Calculated properties

Q: What does TM give for an Ir atom occupying a Si lattice site (10-fold site) in pentaniobium trisilicide (Nb₅Si₃) [Fmmm] (substitution level 1/12)?
A: The average DOS within approximately ±0.4 eV of the Fermi level is 0.464 states/eV per atom.

Q: What does PBEsol give for a Pd atom occupying a Pt lattice site (site 2 of 4) in Hf₂Pt₉Zn [P4/mmm] (substitution level 1/18)?
A: The average DOS within approximately ±0.4 eV of the Fermi level is 0.507 states/eV per atom.

Q: What does LDA give for TaFe4Zn [F-43m]?
A: The average DOS within approximately ±0.4 eV of the Fermi level is 0.855 states/eV per atom, the spin polarization P close to the Fermi level is -7.41 % and the maximum atom-resolved spin moment is 1.600 μ_B.

Task: estimate the HSE06 result for a La atom occupying an Y lattice site in YMnNi₄ [F4̄3m] (substitution level 1/4).
Answer: average DOS within approximately ±0.4 eV of the Fermi level 0.404 states/eV per atom, spin polarization P close to the Fermi level -37.35 %, M_tot per cell 23.79 μ_B and maximum atom-resolved spin moment 4.414 μ_B

Task: estimate the r²SCAN+SOC result for a Zn atom occupying an Au lattice site in LaAu₂Ge₂ [I4/mmm] (substitution level 1/10).
Answer: average DOS within approximately ±0.4 eV of the Fermi level 0.260 states/eV per atom

Task: estimate the r2SCAN result for FePtNi2 [I4/mmm].
Answer: average DOS within approximately ±0.4 eV of the Fermi level 0.604 states/eV per atom, spin polarization P close to the Fermi level -61.19 % and maximum atom-resolved spin moment 3.365 μ_B

Q: What does r²SCAN+rVV10 give for a Cl atom occupying a Se lattice site (site 4 of 4) in TiSnPt₂Se₈ [P1̄] (substitution level 1/16)?
A: The average DOS within approximately ±0.4 eV of the Fermi level is 0.230 states/eV per atom.

Q: What does HSE06 give for a neutral Cu vacancy (site 1 of 2) in CaMg6Cu6 [C2/m] (26-atom cell)?
A: The average DOS within approximately ±0.4 eV of the Fermi level is 0.336 states/eV per atom.

Task: estimate the r2SCAN result for a neutral Rh vacancy (next to 12 Rh) in Rh7Al [Fm-3m] (32-atom cell).
Answer: average DOS within approximately ±0.4 eV of the Fermi level 0.967 states/eV per atom

Task: estimate the HSE06 result for Y₃RhAl₃Ge₂ [P6̄2m].
Answer: average DOS within approximately ±0.4 eV of the Fermi level 0.225 states/eV per atom

Task: estimate the r²SCAN+SOC result for a P atom occupying a Se lattice site (site 1 of 4) in SnPt₃Se₈ [P3̄m1] (substitution level 1/32).
Answer: average DOS within approximately ±0.4 eV of the Fermi level 0.142 states/eV per atom

Q: What does BEEF-vdW give for Hf₃VS₄Se₄ [Pm]?
A: The average DOS within approximately ±0.4 eV of the Fermi level is 0.328 states/eV per atom, the spin polarization P close to the Fermi level is 74.15 % and the maximum atom-resolved spin moment is 1.242 μ_B.

Task: estimate the r2SCAN result for a Ti atom occupying a Sc lattice site in Sc₄Os₇Ge₆ [Im3̄m] (substitution level 1/8).
Answer: average DOS within approximately ±0.4 eV of the Fermi level 0.658 states/eV per atom

Task: estimate the r²SCAN-L result for ZrAu₃Al₂ [P6₃/mmc].
Answer: average DOS within approximately ±0.4 eV of the Fermi level 0.430 states/eV per atom

Task: estimate the PBEsol result for a neutral Pt monovacancy (12-fold site) in CaPt₃P [C2/m] (30 atoms/cell).
Answer: average DOS within approximately ±0.4 eV of the Fermi level 0.365 states/eV per atom

Task: estimate the r2SCAN result for Pd₁₁PtAl₄ [Amm2].
Answer: average DOS within approximately ±0.4 eV of the Fermi level 0.576 states/eV per atom

Task: estimate the r²SCAN-L result for P substituting for Te in Zr7Te [Fm-3m] (1 in 4).
Answer: average DOS within approximately ±0.4 eV of the Fermi level 1.197 states/eV per atom

Q: What does HSE06 give for neutral Au on the Ge site (4-fold site) in Ba₂MgAu₄Ge₃ [P4̄m2] (30 atoms/cell)?
A: The average DOS within approximately ±0.4 eV of the Fermi level is 0.402 states/eV per atom.

Q: What does PBEsol give for SrRh₂O₆ [P3̄1m]?
A: The average DOS within approximately ±0.4 eV of the Fermi level is 0.757 states/eV per atom, the spin polarization P close to the Fermi level is 1.01 % and the maximum atom-resolved spin moment is 0.189 μ_B.

Task: estimate the HSE03 result for Mg2YPt9 [P4/mmm].
Answer: average DOS within approximately ±0.4 eV of the Fermi level 0.644 states/eV per atom

Task: estimate the LDA result for a neutral La monovacancy in LaNiSiN [P4/nmm] (32 atoms/cell).
Answer: average DOS within approximately ±0.4 eV of the Fermi level 0.463 states/eV per atom

Task: estimate the PBEsol result for an Al atom occupying an As lattice site in Ti₂CAs [P6₃/mmc] (12.5% Al-doped).
Answer: average DOS within approximately ±0.4 eV of the Fermi level 0.501 states/eV per atom

Task: estimate the HSE06 result for Sc₃Cu₄Si₂ [P6̄2m].
Answer: average DOS within approximately ±0.4 eV of the Fermi level 0.380 states/eV per atom

Q: What does r2SCAN give for MnFe₂Co₂ [P1̄]?
A: The average DOS within approximately ±0.4 eV of the Fermi level is 0.518 states/eV per atom, the spin polarization P close to the Fermi level is -26.82 % and the maximum atom-resolved spin moment is 3.148 μ_B.